First-principles data

Compound; Symmetry; Functional; Result
Bi₂MnTi₄; I4/mcm; DFT-r2SCAN; "zz component of the Ti electric-field-gradient tensor in its principal axis system 2.05 ×10²¹ V/m²; EFG asymmetry parameter η at the Ti site 0.09; absolute value of eQV_zz/h at the titanium nucleus 12.3 MHz; Ti NQR frequency ν_NQR (highest line) 2.63 MHz; zz component of the Mn electric-field-gradient tensor in its principal axis system -1.33 ×10²¹ V/m²; EFG asymmetry parameter η at the Mn site 0.00"
Gd2TiO5; Pnma; DFT-r2SCAN; "zz component of the Ti electric-field-gradient tensor in its principal axis system -4.63 ×10²¹ V/m²; EFG asymmetry parameter η at the Ti site 0.01; absolute value of eQV_zz/h at the titanium nucleus 27.7 MHz; Ti NQR frequency ν_NQR (highest line) 5.93 MHz"
ZnBaTeO₅; C2/c; DFT-r2SCAN; "zz component of the Ba electric-field-gradient tensor in its principal axis system 21.8 ×10²¹ V/m²; EFG asymmetry parameter η at the Ba site 0.20; absolute value of eQV_zz/h at the barium nucleus 124 MHz; Ba NQR frequency ν_NQR (highest line) 62.6 MHz; zz component of the Zn electric-field-gradient tensor in its principal axis system 2.05 ×10²¹ V/m²; EFG asymmetry parameter η at the Zn site 0.74"
MgRhAu2; I4/mmm; DFT-r2SCAN; "zz component of the Mg electric-field-gradient tensor in its principal axis system 0.55 ×10²¹ V/m²; EFG asymmetry parameter η at the Mg site 0.00; absolute value of eQV_zz/h at the magnesium nucleus 2.67 MHz; Mg NQR frequency ν_NQR (highest line) 0.800 MHz; zz component of the Rh electric-field-gradient tensor in its principal axis system -3.67 ×10²¹ V/m²; EFG asymmetry parameter η at the Rh site 0.00"